DFT results

PET-MAD-S 1.6+D3(BJ) (machine-learned potential) run on SnSi3S4Se4, sheet (remark: doubtful: the cell and its end members may not have kept one structure) finished: energy of mixing from SiSSe and SnSSe as such sheets = 48.42 meV/atom